{"formula": "Ag2MgC2O6", "sg": "R-3", "xc": "DFT-PBEsol", "lowest optical phonon at the zone centre (negative if imaginary) [cm⁻¹]": 67.96}
{"formula": "Ga4TaNb3O16", "sg": "C2", "case": "-2.4% uniaxial strain along [001]", "xc": "DFT-HSE06", "longest distance from Nb to its first shell of neighbours [Å]": 2.153, "mean transverse strain [%]": 0.585}